{"formula": "Re at the Mo(110)/bcc Ta(110) coincidence interface", "case": "minimum-energy site, one solute / 0.63 nm², 9:8 surface supercell match, θ = 19.5°, Ta strains 1.1% and 1.1%", "xc": "r²SCAN", "remark": "an idealized interface, with no sites tried inside the Ta; an atom of the conductor has entered the other material", "distance between the rhenium solute and its closest tantalum neighbor [Å]": 2.65, "distance between the rhenium solute and its closest molybdenum neighbor [Å]": 2.66, "Bader partial charge of the Re impurity atom [e]": -1.34, "Voronoi volume of the Re solute [Å3]": 16.4}